Simulation summary

reaction SiF* + H* → HF* + Si* on Mo(110) by harmonic transition-state theory on optB88-vdW//rev-vdW-DF2 (remark: the same calculation in rev-vdW-DF2 missed its lab check on barriers) → log10 of the forward rate constant in s⁻¹ (200 °C, per site at unit coverages) -13.5, log10 of the forward rate constant in s⁻¹ (300 °C, per site at unit coverages) -8.7, log10 of the forward rate constant in s⁻¹ (400 °C, per site at unit coverages) -5.4, log10 of the backward rate constant in s⁻¹ (300 °C, per site at unit coverages) 7.2